Calculated properties

Calculations on Li at the Zn position next to an interstitial F atom in IGZO (P2/m) (Ga and Zn ordered in rows, charge +1, spin 3/2, about C1 symmetry, nucleus: O with 2 Ga at 1.85 to 2.10 Å, 3.9 Å from the atom with the most spin) with r2SCAN on HSE06 geometries (remark: in a test radical the isotropic part was over 25% off the all-electron value) yield an isotropic ¹⁷O hyperfine coupling a of -24.5 MHz and an axial ¹⁷O hyperfine coupling b (A∥ = a + 2b) of -27.4 MHz.
With r2SCAN+rVV10 on rev-vdW-DF2 geometries, we obtain for an ordered monolayer of the carboxylic acid C11H5F17O2 (R-COOH → RCOO* + ½ H2, R = 1H,1H,2H,2H-perfluorodecyl) on bare CoSi2(111), ending in a Si-Co-Si trilayer (2.73 molecules per nm², 1 per cell) (remark: not checked against measurements) a reaction energy per molecule (from the uncoated surface and the gas, negative if favourable) of -1.84 eV and a work function of the uncoated surface of 5.34 eV.
Calculations on the recoil ejection of HfCl from the surface of surface-chlorinated monoclinic HfO$_{2}$($\bar{1}$11), Cl coverage 2.3 terminal + 6.9 bridging per nm² (HfCl (bridging ligands included) given a 22.87 eV kick normal to and out of the surface, 4 Hf-O, 2 Hf-Cl and 2 Cl-Hf bonds to the surface, Hf lying 2.16 Å below the top atom, 1.31 nm² lateral cell, 0 K, one MD run, desorbing fragment = kicked atoms with retained ligands, minus any that broke loose) with r2SCAN molecular dynamics (remark: may be off, as the trajectory didn't conserve energy well) yield a force pulling the departing fragment back (at 113.14 fs) of -2.35 eV/Å, a force pulling the departing fragment back (at 149.85 fs) of -5.68 eV/Å, a force pulling the departing fragment back (at 191.74 fs) of -5.57 eV/Å, a force pulling the departing fragment back (at 234.13 fs) of -2.33 eV/Å, a force pulling the departing fragment back (at 273.16 fs) of 2.80 eV/Å and a force pulling the departing fragment back (at 316.35 fs) of -0.55 eV/Å.
Calculations on Sn diffusing by the vacancy mechanism in niobium nitride (P$\bar{6}$m2) (occupying the N lattice site, associated with a missing N atom) with PBEsol on r2SCAN geometries (remark: not checked against measurements; an upper bound; activation energies built on it missed their lab check) yield a migration barrier (within the (001) plane) of 3.66 eV, a upper bound on the migration barrier (in all three dimensions) of 4.84 eV and a top of the highest hop in which the guest moves (above the lowest guest-vacancy pair) of 3.07 eV.